## DyZrSb [I4/mmm], 121Sb Mössbauer spectrum
r2SCAN+rVV10 results
Sb isomer shift δ (vs. InSb): 2.12 mm/s
Sb Mössbauer quadrupole coupling constant e²qQ: -0.98 mm/s
principal component of the electric field gradient at the antimony site: 2.23 ×10²¹ V/m²
electric field gradient asymmetry η at the antimony nucleus: 0.03

## C₉H₂₄Ga₂N₂ [P2/c, #13]
r2SCAN+rVV10 results
cell volume per atom: 8.4 Å³/atom

## Ba₂MnGaS₅ [Cmc2₁, #36]
r2SCAN+rVV10 shifted to the HSE06 gap results
theoretical E_onset − Eg: 0.03 eV
direct-transition absorption onset at α = 10 × 10⁴ cm⁻¹: 2.86 eV
α_dir(589 nm): 5.8 per μm
photovoltaic efficiency limit of a 0.5 μm film from direct optical transitions: 20.1 %

## ScTi2P [Cmcm]
r2SCAN results
absorption cross section per unit volume of a small sphere in water from 400 to 700 nm: 16 μm²/μm³
absorption cross section per unit volume of a small sphere in water from 700 to 1350 nm: 5.3 μm²/μm³

## Hf4TiRh5 [P4/mmm]
r2SCAN results
plasma frequency ωp: 5.33 eV
rms Fermi velocity ⟨v_F²⟩^(1/2): 4.58 ×10⁵ m/s
product of electrical resistivity ρ and carrier mean free path λ: 8.37 ×10⁻¹⁶ Ω m²
plasma frequency along the direction where it is lowest: 3.70 eV
maximum plasma energy ħω_p: 5.98 eV
ρ0λ along the best axis: 6.67 ×10⁻¹⁶ Ω m²

## SrMg₂Ag₄Al [R3̄m, #166]
r2SCAN results
NN Ag–Al separation: 2.62 Å
NN Mg–Ag separation: 2.74 Å
NN Sr–Ag separation: 3.37 Å

## AgAu₁₄Sn [P4/mmm, #123]
r2SCAN results
Ag 4d orbital occupancy per atom: 9.9
barycentre of the filled part of the Ag 4d band referenced to the Fermi energy: -4.58 eV
Au 5d orbital occupancy per atom: 9.8
barycentre of the filled part of the Au 5d band referenced to the Fermi energy: -4.37 eV
Sn 5s orbital occupancy per atom: 1.6
barycentre of the filled part of the Sn 5s band referenced to the Fermi energy: -7.66 eV

## Li₂ScPaTe₄ [P2/m, #10]
r2SCAN+rVV10 results
Sc 3d orbital occupancy per atom: 1.7
barycentre of the filled part of the Sc 3d band referenced to the Fermi energy: -2.85 eV
Pa 6d orbital occupancy per atom: 2.7
Pa 5f orbital occupancy per atom: 1.9
barycentre of the filled part of the Pa 5f band referenced to the Fermi energy: -0.98 eV
Te 5s orbital occupancy per atom: 1.7